Simulation summary

| Formula | Space group | System | observed | Functional | Remark | Result |
|---|---|---|---|---|---|---|
| Sn3P4 | P-43m, cubic | - | - | PBEsol | - | K_0 43 GPa |
| TaP | Fm-3m, cubic | - | - | r2SCAN | - | average DOS within approximately ±0.2 eV of the Fermi level 0.657 states/eV per atom; Fermi-surface average of v_F 7.765 10⁵ m/s; VRH shear modulus G 89.12 GPa; aggregate Young's modulus Y (VRH) 231.9 GPa; E − E(I41md) 544.5 meV/atom; VRH Poisson's ratio 0.301 |
| Pb3Nb2O8 | R-3m | - | - | MACE-MPA-0 (machine-learned potential) | - | lowest Γ-point phonon frequency excluding acoustic modes (imaginary reported as negative) -57.17 1/cm |
| K4HgP2 | R-3m | +1% biaxial strain in the (11-20) plane | - | r2SCAN | - | E_strained − E_unstrained 0.844 meV/atom; mean biaxial stress (tension positive) 0.400 GPa |
| Cu3Sc3SiSe8 | P-4, tetragonal | - | - | PBEsol | doubtful | reciprocal of the direction-averaged inverse hole effective mass 2.270 m₀ |
| ordered CuInS1.5Te0.5 | C2, monoclinic | P = 4 GPa | - | HSE06 | - | volume 22.3 A^3/atom |
| Fe10InSn | C2/m, monoclinic | - | - | PBEsol | - | calculated band gap 0.00 eV |
| rock-salt LaN | Fm-3m | - | Debye temperature 300 K (B1, calorimetric, computed per mole of metal atoms, not per mole of all atoms, low-temperature specific heat) | rVV10 | - | polycrystalline longitudinal sound velocity 5.656 km s⁻¹; polycrystalline transverse sound velocity 3.202 km s⁻¹; Debye temperature derived from elastic moduli 396.9 K |
| TiPtSe3Te | Cm, monoclinic | P = 1.5 GPa | - | r2SCAN+rVV10 | - | average DOS within approximately ±0.2 eV of the Fermi level 0.198 states/eV per atom |
| ordered VPtS3Te0.5Se0.5 | Cm, monoclinic | - | - | HSE06 | doubtful: it includes the strain energy of another functional's geometry | E_form -0.65 eV per atom |
| Ag2HgGeSe2Te2 | P1, triclinic | ordered P1 structure with 50% unlike-atom pairs | - | vdW-DF-cx | doubtful: it includes the strain energy of another functional's geometry | energy per atom referenced to the C2 atomic arrangement 62.14 meV/atom |
| LiTiPtGa | P-43m, cubic | - | - | TM | - | E_form -0.55 eV per atom |
| Cd3BeSe4 | R3m | - | - | DD-PBE0 | - | calculated minimum direct band gap 1.849 eV |
| La3Ni2N6 | I4/mmm, tetragonal | at the lattice parameters of La3Ni2O6 | - | HSEsol | - | calculated band gap 0.00 eV |
| YTiPt6 | P4/mmm, tetragonal | - | - | LDA | - | calculated band gap 0.00 eV |
| VTaO4 | P2/c, monoclinic | - | - | r2SCAN | - | E_form -2.93 eV per atom |
| InGaMgO4 | R3m, rhombohedral | - | - | r2SCAN | - | ρ 5.577 g/cm³; average nearest-neighbor distance 1.983 Å; unit-cell parameter a 3.337 Å; cell parameter along the c axis 25.28 Å; average nearest-neighbor distance at the 4-coordinate Mg site 1.980 Å |
| Sr2BiAsO2Te3 | Cm, monoclinic | at the lattice parameters of Sr2BiSbO2Te3 | - | HSE12s | - | calculated minimum direct band gap 1.419 eV |
| cubic double perovskite ScPb2TaO6 | - | - | - | HSE06 | - | calculated band gap 3.67 eV |
| AsOF | P21, monoclinic | initialized in the P21 phase | - | PBEsol+D3(BJ) | - | calculated band gap 3.26 eV |
| SrYAgSe3 | Cmcm, orthorhombic | +1.5% isotropic strain within the (100) plane | - | r2SCAN | - | unit-cell parameter a 4.150 Å; b 14.03 Å; cell parameter along the c axis 10.87 Å; ρ 5.473 g/cm³; average nearest-neighbor distance 2.751 Å; shortest Y–neighbor distance in the first coordination shell 2.910 Å |
| CsB3S5 | P1, triclinic | uniaxial strain ε = +3% along [100] | - | HSE06+BSE | - | binding energy E_bind of the lowest momentum-direct exciton 1.148 eV; lowest optically allowed excitonic transition energy 2.853 eV |
| W2CrS4Se2 | P3m1, trigonal | - | - | r2SCAN+rVV10 | - | conduction-band effective mass 1.48 m₀ |
| Gd2MnIr4As3 | P-4m2, tetragonal | - | - | r2SCAN | - | elastic constant C13 135.4 GPa; elastic constant C33 241.3 GPa; elastic constant C44 61.81 GPa; largest local magnetic moment (spin contribution) 7.061 μ_B; VRH Poisson's ratio 0.335; polycrystalline longitudinal sound velocity 4.461 km s⁻¹ |